First-principles data

In2GaAl2P5 (Cm), -3% biaxial strain in the (010) plane by PET-OMat-S (machine-learned potential) → cell volume per atom 22.0 Å^3/atom